Crystal; System; Functional; Remark; Result
HNEt2 adsorbed on bare CoSi2(111), ending in a Si-Co-Si trilayer; coverage 0.91 per nm², intact; rev-vdW-DF2; -; shortest bond from adsorbate N to surface Si 2.00 angstrom
SiClOCH(CH2N(CH3)2)(CH3) adsorbed on Ni/Si-terminated NiSi(010) (axes b < a < c); -; rev-vdW-DF2; some starts fell apart, so it may be short-lived; "shortest N–Si bond length between adsorbate and surface 2.13 angstrom; minimum Si-Si bond length between adsorbate and surface 2.33 angstrom; maximum C-C bond length within the adsorbate 1.54 angstrom; longest carbon-nitrogen bond length in the adsorbate 1.51 angstrom; length of the C–O bond in the adsorbed state 1.44 angstrom; length of the O–Si bond in the adsorbed state 1.67 angstrom"